At the M05-2X level, a neutral vacancy on the tin sublattice (VSn) (4-fold site) in Sn2Se3 (space group Cc) (cell size N_atoms = 30) shows a calculated widest band gap in the vicinity of the Fermi level of 3.115 eV and a calculated E_gap (HOMO-LUMO) of 3.115 eV.
At the optB88-vdW level, a neutral vacancy on the antimony sublattice (VSb) (site 1 of 3) in Ba2Pd3AgSb4 (space group P-4m2) (cell size N_atoms = 30) shows an average DOS within approximately ±0.4 eV of the Fermi level of 0.466 states/eV per atom.
According to DFT-HSE06, ordered K0.5Na0.5CdSb (11-20) (space group P-3m1) (7.2 Å thin film) (remark: doubtful) has a calculated E_g of 0.57 eV.
At the BLYP level, ordered SnSi2.5Ge0.5C (space group Cm) shows an average DOS within approximately ±0.4 eV of the Fermi level of 0.251 states/eV per atom.
According to DFT-r2SCAN, Mn substituting for Pt in L10 CoPt (space group P4/mmm) (6.25% Mn) has an average DOS within approximately ±0.4 eV of the Fermi level of 0.844 states/eV per atom, a spin polarization P close to the Fermi level of -63.71 %, a total magnetization of the cell of 41.88 μ_B and a largest local spin magnetic moment μ_spin of 3.695 μ_B.
According to HISS, the (10-10) surface of Cs3F2Cl (space group P-3m1) (3.8 Å film) has a calculated E_g of 6.07 eV.
According to AM05, ZrNbTa2SiGe (space group Imm2) (remark: doubtful: it includes the strain energy of another functional's geometry) has a formation energy referenced to the P4mm phases of ZrNbTa2Ge2 and ZrNbTa2Si2 of 0.825 meV/atom.
According to DFT-PBEsol, a neutral tungsten antisite on the tantalum site (WTa) (next to 1 Nb, 3 Ta and 4 W) in ordered Ta0.6Nb0.4W (space group P2/m) (cell size N_atoms = 40) has an average DOS within approximately ±0.4 eV of the Fermi level of 0.710 states/eV per atom.
According to PET-OMat-S (machine-learned potential), AgCuAu2Sn2 (110) (space group Cmme) (10.6 Å thin film) has a specific surface energy of 0.54 J m⁻².
According to DFT-r2SCAN, a neutral Te-on-Sc antisite (next to 1 Se, 2 Si and 3 Te) in Sc6Si2Te3Se (space group P-1) (36-atom cell, from the pure elements) has a formation energy E_f of 2.97 eV.
At the HISS level, Nb3Au (110) (space group P4/mmm) (4.8 Å thin film) (remark: doubtful) shows an average DOS within approximately ±0.2 eV of the Fermi level of 0.824 states/eV per atom.
At the DFT-HSE06 level, the (100) surface of InGa2N2As (space group Imm2) (3.4 Å film) (remark: doubtful: it includes the strain energy of another functional's geometry) shows a specific surface energy of 0.40 J m⁻².
According to DFT-r2SCAN, Ag8PdZnAl2 (space group P4mm) (intermediate pair configuration) has an average DOS within approximately ±0.4 eV of the Fermi level of 0.283 states/eV per atom.
At the SevenNet-0 (machine-learned potential) level, CaAuZn3 (110) (space group Cmcm) (5.1 Å thin film) shows a specific surface energy of 0.62 J m⁻².
According to PET-OMat-S (machine-learned potential), a neutral vacancy on the aluminum sublattice (VAl) (site 3 of 3) in LaY2Al9 (space group C2/m) (36-site supercell, all Δμ = 0 relative to the elemental phases) has a formation energy E_f of 1.20 eV.
According to DFT-HSE06, ScIn2N3 (11-20) (space group P3m1) (5.2 Å thin film) has a calculated E_g of 1.58 eV.